Calculated properties

With DFT (PBEsol), we obtain for L11 NiCu a ⟨v$_F$⟩ of 3.555 10⁵ m/s. Calculations on AuCu3-type YIn$_3$ (#221) with DFT (PBE) (remark: doubtful) yield a ⟨v$_F$⟩ of 6.621 10⁵ m/s. With DFT (PBE), we obtain for ordered Ta$_{0.5}$Nb$_{0.5}$Tc (#225) a ⟨v$_F$⟩ of 5.111 10⁵ m/s. With DFT (PBEsol), we obtain for LuIn$_3$ (#221) (remark: doubtful) a ⟨v$_F$⟩ of 7.275 10⁵ m/s.